Simulation summary

In3Sr5 in Fmmm, Cd replacing In (site 1 of 3), 1 in 12 | MACE-MPA-0 (machine-learned potential) | ΔE_sub: 0.39 eV
CuLaSrTe3 in Cmcm, Zn replacing Cu, 1 in 6 | WC (remark: doubtful: it includes the strain energy of another functional's geometry) | ΔE_sub: 0.17 eV
pentaniobium trisilicide (Nb5Si3) in Fmmm, Ir replacing Si (10-fold site), 1 in 12 | DFT (PBEsol) (remark: doubtful) | ΔE_sub: 1.34 eV
ZrScN2 in R-3m, As replacing N, 1 in 14 | DFT (PBEsol) | ΔE_sub: 4.56 eV
Nb2SC MAX phase in P6_3/mmc, Se replacing S, 1 in 8 | DFT (r2SCAN) | ΔE_sub: 0.79 eV
Sn3GaPt12 in P4/mmm, Pd replacing Pt (site 2 of 5), 1 in 24 | PET-OMAD-S (machine-learned potential) | ΔE_sub: -0.26 eV
cadmium(II) selenide (CdSe) in Fm-3m, Co replacing Cd, 1 in 16 | SevenNet-0 (machine-learned potential) | ΔE_sub: 1.38 eV
Bi2Sb2STe5 in P-1, Sn replacing Sb, 1 in 6 | HSE06+D3(BJ) | ΔE_sub: -0.23 eV
Y4Pd3Cu in Pmm2, Sc substituting for Y (next to 7 Pd), 1 in 16 | PET-OMat-S (machine-learned potential) | ΔE_sub: 0.25 eV
CdRbCO3F in P-6c2, K replacing Rb, 1 in 6 | optB88-vdW (remark: doubtful: it includes the strain energy of another functional's geometry) | ΔE_sub: 0.01 eV
RhMg2Sr in Cmcm, In replacing Mg, 1 in 16 | r²SCAN+SOC (remark: doubtful: it includes the strain energy of another functional's geometry) | ΔE_sub: -0.65 eV
Cs2PoAt6 in Fm-3m, Al replacing Po, 1 in 4 | DFT (r2SCAN) | ΔE_sub: -0.48 eV
Sc5Si3 in P63/mcm, Cd substituting for Sc (15-fold site), 1 in 20 | r²SCAN+SOC (remark: doubtful: it includes the strain energy of another functional's geometry) | ΔE_sub: 1.56 eV
CuAg2 in P3m1, Li replacing Ag (site 6 of 6), 1 in 24 | DFT (PBEsol) | ΔE_sub: -0.50 eV
rock-salt zirconium(IV) carbide, Cd replacing Zr, 1 in 16 | SevenNet-l3i5 (machine-learned potential) | ΔE_sub: 5.64 eV
ScAgZn2 in F-43m, Mg substituting for Ag, 1 in 8 | DFT (PBEsol) | ΔE_sub: 0.45 eV
La2PtAs2 in P63/mmc, P substituting for As (6-fold site), 1 in 12 | DFT (PBEsol) | ΔE_sub: -0.03 eV
dimagnesium silicate (Mg2SiO4) in P-3m1, Bi replacing Mg (site 2 of 2), 1 in 12 | DFT (r2SCAN) | ΔE_sub: 8.21 eV
zinc-blende GaP in F-43m, B substituting for Ga, 1 in 27 | vdW-DF-C09 (remark: doubtful: it includes the strain energy of another functional's geometry) | ΔE_sub: 1.00 eV
Al3Ga7 in P-1, Li replacing Ga (site 4 of 4), 1 in 28 | SevenNet-0 (machine-learned potential) (remark: doubtful: the cells may differ in a second way, such as a distortion that only some of them made, so their differences needn't come from the stated change) | ΔE_sub: -0.66 eV
BaPtZn in P63/mmc, La substituting for Ba, 1 in 8 | DFT (r2SCAN) | ΔE_sub: -0.31 eV
YPd4Au3 in Pmma, Ag substituting for Pd (site 1 of 2), 1 in 16 | MACE-MPA-0 (machine-learned potential) | ΔE_sub: 0.38 eV
zircon lutetium vanadate, Ir replacing vanadium, 1 in 6 | optB88-vdW (remark: doubtful: it includes the strain energy of another functional's geometry) | ΔE_sub: 8.63 eV
ZrMoAl6 in P4/mmm, Nb substituting for Zr, 1 in 4 | r²SCAN+SOC | ΔE_sub: 0.10 eV
ZnHg2Cd3Te6 in P1, Bi replacing Te (site 6 of 6), 1 in 18 | DFT (r2SCAN) | ΔE_sub: 1.99 eV
wurtzite gallium mononitride in P6_3mc, Co replacing Ga, 1 in 18 | DFT (LDA) (remark: doubtful: it includes the strain energy of another functional's geometry) | ΔE_sub: 3.42 eV
ZnInBr3 in P1, Hg replacing Zn (site 1 of 2), 1 in 6 | DFT (PBEsol) | ΔE_sub: 1.29 eV
AlYN2 in Pna2_1, Ga replacing Y, 1 in 8 | DFT (PBEsol) | ΔE_sub: 2.31 eV
Ga2Au in I4/mmm, Sn replacing Ga, under -1% of biaxial strain in the (001) plane, 1 in 16 | DFT (PBEsol) | ΔE_sub: 0.28 eV
ZnCa2SrN in Pmmm, K replacing Sr, 1 in 6 | SOGGA (remark: doubtful: it includes the strain energy of another functional's geometry) | ΔE_sub: 1.47 eV
MoWTe4 in P-6m2, I replacing Te (next to 3 Mo), 1 in 16 | PET-MAD-S 1.6 (machine-learned potential) (remark: doubtful: it includes the strain energy of another functional's geometry) | ΔE_sub: 0.79 eV
Fe2Al3Si in Fd-3m, Cu substituting for Al, 1 in 12 | DFT (LDA) (remark: doubtful: it includes the strain energy of another functional's geometry) | ΔE_sub: 0.56 eV